Simulation summary

monoclinic Co6PtPd (No. 8) | PBEsol | mean distance from the Co site to its 12 nearest neighbours 2.546 Å
monoclinic CrCo2 (No. 8) | PBEsol | mean distance from the Co site to its 12 nearest neighbours 2.439 Å